Simulation summary

With TASK, we obtain for YSc4N5 [R-3m] a calculated smallest vertical gap minus fundamental gap at the TASK level of 0.87 eV.

With r²SCAN, we obtain for NaOCN [R3m, No. 160] a net magnetization of 0.0 μ_B/atom.

With r²SCAN, we obtain for Mg4Ta6Mo6InGeC9 [C2/m, No. 12] a net magnetization of 0.0 μ_B/atom.

Calculations on Ta3W4N9 [P-31m, No. 162] with r²SCAN yield a volume of 11 A^3/atom.

With DD-r2SCANH, we obtain for MgB12C2 [Imma] an Eg^dir − Eg (DD-r2SCANH) of 0.19 eV.

Calculations on Ir3Ga(21-30) surface [P63/mmc, No. 194] with r²SCAN yield an electron work function of 5.0 eV.

Calculations on L12 Ag3Au(1 1 0) surface with r²SCAN yield a surface energy γ of 1.1 J/m².

Calculations on Ni4GeSi(2 1 0) surface [Pnma, No. 62] (spin-restricted) with r²SCAN yield a surface energy γ of 1.8 J/m².

Calculations on Sc5Ir4Sn [P4/m, No. 83] with GGA-PBEsol yield a calculated E_gap of 0.0 eV.

Calculations on Nb2Sb3S4 [P21/m, No. 11] with r2SCAN+D4 yield a formation energy of -0.8 eV/atom.

With r²SCAN, we obtain for Zr4AlC3 [P63/mmc, No. 194] a bulk modulus K of 163 GPa.

Calculations on Y4Pa3Bi7 [C2/m, No. 12] with r²SCAN yield a volume of 32 A^3/atom.